{"formula": "Cd5STe4", "sg": "I-4m2, #119", "case": "(100)-oriented surface, 4.5 Å film", "xc": "HSE12s", "remark": "doubtful: it includes the strain energy of another functional's geometry", "surface energy [J m-2]": 0.2}
{"formula": "Sn3S4Se2", "sg": "C2/m", "case": "sheet, 1 layer", "xc": "HSE06@PBE", "ionisation energy [eV]": 6.7}
{"formula": "U2PN2", "sg": "P-3m1, #164", "case": "(10-11)-oriented surface, 5.8 Å film", "xc": "PBEsol+SOC", "remark": "doubtful: the average over energy may be far from the value at the Fermi level itself, and can even change the other way", "electronic density of states near the Fermi level (within about 0.2 eV) [states/eV per atom]": 1.863}
{"formula": "Sn2CN2O", "sg": "Pccn, #56", "case": "P incorporated on the O sublattice (P_O), 1 in 8", "xc": "DFT (r2SCAN)", "cell length a [Å]": 5.398, "b-axis lattice constant [Å]": 13.74, "cell parameter along the c axis [Å]": 5.804, "⟨d⟩ from the doped site to its 4 NNs [Å]": 2.568, "ΔV_atom/V_atom [%]": 4.888}
{"formula": "CaGeO3 wollastonite", "sg": "P-1", "case": "Se substituting for O (site 8 of 9), 1 in 18", "xc": "DFT (LDA)", "remark": "doubtful: it includes the strain energy of another functional's geometry", "substitution energy E_sub [eV]": 4.0}
{"formula": "SrLa5In4", "sg": "P4/mmm, #123", "xc": "DFT-PBEsol", "theoretical electronic band gap [eV]": 0.0}
{"formula": "NiCu5Al2", "sg": "P4/mmm", "case": "neutral Cu-on-Al antisite (next to 8 Cu and 4 Ni), 32-atom cell, from the pure elements", "xc": "PET-OMAD-S (machine-learned potential)", "formation energy E_f [eV]": 1.3}
{"formula": "ZrAuAl2", "sg": "P4/mmm, #123", "xc": "DFT (r2SCAN)", "cell length a [Å]": 4.177, "cell parameter along the c axis [Å]": 3.984}
{"formula": "LaCrSe3", "sg": "Pnma, #62", "case": "(010)-oriented surface, 7.9 Å film", "xc": "DFT-PBEsol", "surface energy [J m-2]": 0.8}
{"formula": "Pt5NiCu6", "sg": "Immm, #71", "xc": "DFT-PBEsol", "electronic density of states near the Fermi level (within about 0.4 eV) [states/eV per atom]": 1.187, "Hill shear modulus [GPa]": 65.13, "aggregate Young's modulus Y (VRH) [GPa]": 177.9, "Poisson's ratio νH in the Hill approximation": 0.366, "polycrystalline longitudinal sound velocity [km/s]": 4.506, "speed of sound (shear waves, polycrystal) [km/s]": 2.072}
{"formula": "YHf4Ru5", "sg": "P4/mmm, #123", "case": "(101)-oriented surface, 12.7 Å film", "xc": "HISS", "remark": "doubtful: it includes the strain energy of another functional's geometry", "surface energy [J m-2]": 2.8}
{"formula": "In3Ga2AlSb6", "sg": "Pm, #6", "case": "Si incorporated on the Sb sublattice (Si_Sb) (next to 1 Ga and 3 In), 1 in 12", "xc": "PET-MAD-S 1.6 (machine-learned potential)", "substitution energy E_sub [eV]": 0.9}
{"formula": "K2LiGaP2", "sg": "Ibam", "xc": "DFT (r2SCAN)", "average volume per atom [Å^3/atom]": 23}
{"formula": "MoNiB2", "sg": "Pnma, #62", "xc": "DFT-PBEsol", "θD from the mean sound velocity [K]": 711.4}
{"formula": "ZrNbV4", "sg": "F-43m", "xc": "DFT (LDA)", "electronic density of states near the Fermi level (within about 0.4 eV) [states/eV per atom]": 1.564}
{"formula": "TiAg4", "sg": "C2/m, #12", "xc": "hybrid DFT (HSE06)", "electronic density of states near the Fermi level (within about 0.4 eV) [states/eV per atom]": 0.513}
{"formula": "stannite-type Cu2CdSnTe4", "case": "In incorporated on the Cd sublattice (In_Cd), 1 in 4", "xc": "optB86b-vdW", "remark": "doubtful: it includes the strain energy of another functional's geometry", "substitution energy E_sub [eV]": 0.3}
{"formula": "Ta4Rh5", "sg": "I4/mmm, #139", "xc": "BEEF-vdW", "electronic density of states near the Fermi level (within about 0.2 eV) [states/eV per atom]": 0.875}
{"formula": "hcp Ag", "case": "substitutional Nb (Nb_Ag), 6.25% Nb", "xc": "DFT-PBEsol", "electronic density of states near the Fermi level (within about 0.4 eV) [states/eV per atom]": 0.412}
{"formula": "Ag2Se", "sg": "Pnma, #62", "case": "(010)-oriented surface, 4.8 Å film", "measured": "bulk Ag2Se (β): band gap 0.07 eV", "xc": "HISS+SOC", "theoretical electronic band gap [eV]": 3.2}
{"formula": "HfSn2S6", "sg": "P-31m", "case": "sheet, 3 layers", "xc": "HSE06+D3", "theoretical electronic band gap [eV]": 1.9}
{"formula": "CaScSe2", "sg": "R-3m, #166", "case": "(10-10)-oriented surface, 6.8 Å film", "xc": "hybrid DFT (HSE06)", "theoretical electronic band gap [eV]": 0.0}
{"formula": "FrRbO4", "sg": "C2/m, #12", "case": "(010)-oriented surface, 6.4 Å film", "xc": "MS0", "work function Φ [eV]": 3.9}
{"formula": "beta-cristobalite-type GeO2", "sg": "I-42d", "measured": "GeO2 (amorphous): refractive index 1.607 (at 589 nm)", "xc": "DFT-PBEsol", "E_onset (α = 10 μm⁻¹) [eV]": 4.559, "589 nm reflectivity [%]": 7.557, "index of refraction n for 589 nm light": 1.758, "imaginary refractive index (589 nm)": 0.000}
{"formula": "Na2SiTeO6", "sg": "R3", "case": "neutral Si-on-Te antisite, 40-atom cell", "xc": "hybrid DFT (HSE06)", "mean outward relaxation of the nearest neighbours around the defect [Å]": -0.140, "maximum atomic displacement in the host lattice [Å]": 0.242}
{"formula": "La5YC3Se3", "sg": "Cm, #8", "xc": "hybrid DFT (HSE06)", "theoretical electronic band gap [eV]": 0.7}
{"formula": "Ti2NbZn3", "sg": "P4/mmm, #123", "case": "Ta incorporated on the Ti sublattice (Ta_Ti), 1 in 8", "xc": "DFT-PBEsol", "substitution energy E_sub [eV]": 0.4}
{"formula": "Cd4MnSe4Te", "sg": "I-4", "case": "neutral Te-on-Se antisite, 30-atom cell, from the pure elements", "xc": "hybrid DFT (HSE06)", "formation energy E_f [eV]": 0.5}
{"formula": "Ir2ZnGa", "sg": "P4/mmm", "case": "neutral Zn-on-Ga antisite, 32-atom cell", "xc": "DFT (r2SCAN)", "electronic density of states near the Fermi level (within about 0.4 eV) [states/eV per atom]": 0.299}
{"formula": "CsZnInCl6", "sg": "P312", "case": "(11-20) surface, 6.5 Å film", "xc": "DFT (r2SCAN)", "theoretical electronic band gap [eV]": 4.1}
{"formula": "ReAuGa2", "sg": "Pmma, #51", "xc": "DFT-PBEsol", "cell length a [Å]": 6.751, "b-axis lattice constant [Å]": 2.766, "cell parameter along the c axis [Å]": 6.774, "D_calc [g cm⁻³]": 13.72, "mean nearest-neighbour (NN) spacing [Å]": 2.586, "avg. distance from Re to its 12 NNs [Å]": 2.733}
{"formula": "Y5GeTe4", "sg": "I4/m, #87", "case": "(001)-oriented surface, 12.0 Å film", "xc": "hybrid DFT (HSE06)", "theoretical electronic band gap [eV]": 0.0}